DFT results

Q: What does r²SCAN+rVV10 give for a Nb2C(100)/YNi2(100) junction?
A: The work per unit area to separate the interface into two free surfaces is 3.83 J m-2, the d_min (film–substrate) is 2.44 Å and the contact potential is 0.706 eV.

Q: What does r²SCAN+rVV10 give for a NiAl(110)/RbCl(110) junction (remark: this method failed a lab check: work of separation)?
A: The work per unit area to separate the interface into two free surfaces is 0.322 J m-2.

Task: estimate the r²SCAN+rVV10 result for a MgF2(110)/cubic CdSe(110) junction.
Answer: work per unit area to separate the interface into two free surfaces 0.291 J m-2, d_min (film–substrate) 2.43 Å and interface dipole -0.0413 eV

Q: What does r²SCAN+rVV10 give for a vertical MoSeTe/WSSe heterostructure of monolayers?
A: The binding energy E_b is 17.6 meV/Å^2, the interlayer distance d is 3.78 Å and the interface dipole is -0.0389 eV.

Task: estimate the r²SCAN+rVV10 result for a K(110)/NiSi3P4(102) junction (remark: this method failed a lab check: work of separation).
Answer: work per unit area to separate the interface into two free surfaces 1.18 J m-2

Task: estimate the r²SCAN+rVV10 result for a GeS(100)/WSe2(0001) junction.
Answer: work per unit area to separate the interface into two free surfaces 0.382 J m-2, d_min (film–substrate) 3.38 Å and interface dipole 0.0452 eV

Task: estimate the r²SCAN+rVV10 result for an A15 W(111)/MoB2(01-12) junction.
Answer: work per unit area to separate the interface into two free surfaces 5.71 J m-2, d_min (film–substrate) 2.20 Å and contact potential 0.138 eV

Q: What does r²SCAN+rVV10 give for a Fe3Al2Si4(001)/CuGaTe2(103) junction?
A: The d_min (film–substrate) is 2.39 Å and the interface dipole is -0.709 eV.

Task: estimate the r²SCAN+rVV10 result for a Pb2O3(100)/SnO2(100) junction.
Answer: work per unit area to separate the interface into two free surfaces 0.978 J m-2, d_min (film–substrate) 2.07 Å and interface dipole -1.87 eV

Task: estimate the r²SCAN+rVV10 with HSE06 band edges result for BaF2(110)/TiPtSn(110).
Answer: valence band offset (film relative to the substrate) -4.88 eV and conduction band offset (film relative to the substrate) 2.75 eV

Q: What does r²SCAN+rVV10 give for Pm-3m HoTl(110) on P21/c As2Se3(010)?
A: The d_min (film–substrate) is 2.65 Å and the interface dipole is -0.999 eV.

Q: What does r²SCAN+rVV10 with HSE06 band edges give for VB(010) deposited on t-ZrO2(100) (remark: this method failed a lab check: a barrier's change between two metals on one substrate)?
A: The n-type SBH is 1.66 eV and the p-type SBH is 4.03 eV.